r²SCAN shifted to the HSE06 gap run on Cu3Zn(P2O7)2 (No. 14) finished: principal refractive index at 589 nm (49° from a) = 1.72, real part of the refractive index for E ∥ b at 589 nm = 1.73, RI at 589 nm (32° from the c axis) = 1.78